TiPd₅Al (No. 123) by r2SCAN meta-GGA => formation energy -0.68 eV per atom
La₂Ga₃Al₅ (No. 115) by r2SCAN meta-GGA => formation energy -0.47 eV per atom
HoAuIn (P-62m) by r2SCAN meta-GGA => formation energy -0.87 eV per atom
Sr₃NpO₆ (No. 148) by r2SCAN+U => formation energy -3.25 eV per atom [measured: Sr3NpO6 (phase not stated): formation enthalpy = -3125.8 kJ/mol (single crystal, 298 K)]
Mg₂Ag₇InSb₂ (No. 65) by r2SCAN meta-GGA => formation energy -0.08 eV per atom
PtTe₂Br (No. 12) by r2SCAN+rVV10 => formation energy -0.43 eV per atom
MnSbF₂ (No. 166) by r2SCAN+U+rVV10 => formation energy -1.89 eV per atom
CsRbNpCl₆ (No. 163) by r2SCAN+rVV10 => formation energy -2.30 eV per atom
Rb2AuNbS4 (Fddd) by r2SCAN+rVV10 => formation energy -1.12 eV per atom
zinc cadmium selenocyanate (No. 82) by r2SCAN meta-GGA => formation energy 0.11 eV per atom
Nb2V4Ga3N3 (C2/c) by r2SCAN meta-GGA => formation energy -0.84 eV per atom
CoZn (No. 123) by r2SCAN meta-GGA => formation energy 0.01 eV per atom